DFT results

| crystal | space group | case | method | remark | result |
|---|---|---|---|---|---|
| Rb2PdSe2 | Immm | Ba substituting for Rb, 1 in 16 | r²SCAN | - | lattice constant a 3.827 Å; unit-cell parameter b 7.637 Å; cell length c 10.08 Å; ⟨d⟩ from the doped site to its 17 NNs 3.868 Å; atomic volume change ΔΩ/Ω0 -0.516 % |
| TaRh2 | I4_1/amd | - | PET-OMat-S (machine-learned potential) | - | mean atomic volume 15.2 Å³/atom |
| CsBiSTe | R3m | neutral missing S atom (VS), 28-atom simulation cell, with respect to the elemental phases | BLYP+D3 | doubtful: it includes the strain energy of another functional's geometry | defect formation enthalpy ΔHf 3.04 eV |
| CaAu7 | Fm-3m | neutral Ca on the Au site (CaAu) (next to 10 Au and 2 Ca), simulation box of 32 atoms | optB88-vdW | - | near-Fermi-level density of states (DOS, window half-width ≈ 0.4 eV) 0.315 states/eV per atom |
| lithium triniobate (LiNb3O8) | P1 | - | r²SCAN | - | lattice constant a 3.835 Å; unit-cell parameter b 6.748 Å; cell length c 6.766 Å |
| InAl2 | P-3m1 | Ga replacing Al (GaAl), 1 out of 18 | AM05 | - | near-Fermi-level density of states (DOS, window half-width ≈ 0.4 eV) 0.417 states/eV per atom |
| B2 TiRu | Pm-3m | Cu replacing Ti (CuTi), with 25% copper | r2SCAN-L | - | near-Fermi-level density of states (DOS, window half-width ≈ 0.4 eV) 0.699 states/eV per atom |
| ordered Cd0.75Zn0.25S0.125Se0.875 | P3m1 | neutral S interstitial (S_i), simulation box of 48 atoms | r²SCAN | - | calculated largest spacing between adjacent energy levels near the Fermi level 0.911 eV; calculated HOMO-LUMO gap 0.911 eV |
| Sc3IrO | Cmcm | S replacing O (SO), 1 out of 6 | MACE-MPA-0 (machine-learned potential) | - | ΔE_sub 3.54 eV |
| La4PtNiPd2 | Pmm2 | - | PET-OMat-S (machine-learned potential) | - | G_VRH 14.01 GPa; E_Hill 39.22 GPa; ω_max(Γ) of the simulation cell 122.3 cm^-1; enthalpy of mixing ΔH_mix from the Pmm2 end members La4PtPd3 and La4PtNi3 5.519 meV/atom; Poisson's ratio νH in the Hill approximation 0.400; longitudinal acoustic velocity (polycrystalline average) 3.147 km/s |
| LaGe | Cmcm | (100) surface, 6.8 Å film | PBEsol | - | work function Φ 3.51 eV |
| Ti6GeSi2 | P31m | neutral Ti vacancy (4-fold site), 54-atom cell, from the pure elements | SevenNet-0 (machine-learned potential) | - | defect formation enthalpy ΔHf 1.62 eV |
| Fe3Ni4Ga(100) surface | I4/mmm | 3.5 Å thick film | PBEsol | - | net spin moment 1.34 μB/atom |
| W8Ge2GaSi13 | Cm | middle dopant pair | rev-vdW-DF2 | - | near-Fermi-level density of states (DOS, window half-width ≈ 0.4 eV) 0.204 states/eV per atom |
| WRu6Al5(010) surface | Cmmm | 19.0 Å thick film | HSE06 | - | calculated band gap 0.00 eV |
| Au5Zn4Ge | P4/mmm | (101) surface, 6.3 Å film | PBEsol | - | ⟨dNN⟩ 2.587 Å; geometric slab thickness excluding atomic radii 7.622 Å; shortest interatomic contact 2.552 Å |
| ScRhCuAl(110) surface | F-43m | 10.9 Å thick film | SG4 | - | near-Fermi-level density of states (DOS, window half-width ≈ 0.2 eV) 0.611 states/eV per atom |
| SrRh2O6 | P-31m | - | PBEsol | doubtful | mean atomic volume 13.5 Å³/atom |
| ordered Hg2NI0.25Cl0.75 | P-3m1 | - | SOGGA | - | mean atomic volume 26.7 Å³/atom |
| Ta3Mo(100) surface | I4/mmm | 4.6 Å thick film | r²SCAN | - | work function Φ 4.64 eV |
| ordered Sn0.5Ge0.5N | Ima2 | Al replacing Sn (AlSn), 1 out of 8 | PBEsol | doubtful | total spin magnetic moment of the cell 0.185 μB; maximum spin magnetic moment on a single atom 0.010 μB |
| YbAgO2 | R-3m | neutral missing Yb atom (VYb), simulation box of 28 atoms | r²SCAN | - | average outward displacement of the defect's nearest neighbors 0.325 Å; largest displacement of a host atom 0.329 Å |
| La5ScZn4 | - | (110) film, about 8 Å thick, with Cd for the outermost Zn | HSE06 | - | calculated band gap 0.00 eV |
| ordered Ta1.5Nb1.5Pt | R32 | - | SOGGA | - | mean atomic volume 16.8 Å³/atom |
| Sr2Pd | I4/mmm | Li replacing Pd (LiPd), 1 out of 9 | r2SCAN+SOC | doubtful: it includes the strain energy of another functional's geometry | ΔE_sub 1.45 eV |
| Sc2HfGe2(100) surface | P4/mbm | 10.7 Å thick film | AM05 | - | near-Fermi-level density of states (DOS, window half-width ≈ 0.2 eV) 1.229 states/eV per atom |
| ordered ScInTe0.75Se1.25 | Cm | - | r²SCAN | doubtful: the cell and its end members may not have kept one structure | enthalpy of mixing ΔH_mix from the R3m end members ScInTe2 and ScInSe2 0.045 meV/atom |
| MnBeTe2 | Cm | - | MACE-MPA-0 (machine-learned potential) | not the ground state | G_VRH 22.46 GPa; E_Hill 58.20 GPa; ω_max(Γ) of the simulation cell 451.0 cm^-1; Poisson's ratio νH in the Hill approximation 0.296; longitudinal acoustic velocity (polycrystalline average) 4.013 km/s; speed of sound (shear waves, polycrystal) 2.162 km/s |
| Co2WSi2 | I4/mmm | Nb replacing W (NbW), 1 out of 5 | PBEsol | - | ΔE_sub -2.08 eV |
| ordered Sn0.5Si1.5GeC | Fmm2 | - | r²SCAN | - | formation enthalpy 0.35 eV atom⁻¹ |
| WIr3 | Pm-3m | - | r2SCAN+rVV10 | doubtful: it includes the strain energy of another functional's geometry | formation enthalpy -0.29 eV atom⁻¹ |
| ordered Hf1.5Ti0.5BiP | P3m1 | O replacing P (OP) (next to 3 Hf and 3 Ti), with 25% oxygen | LDA | - | near-Fermi-level density of states (DOS, window half-width ≈ 0.4 eV) 0.458 states/eV per atom |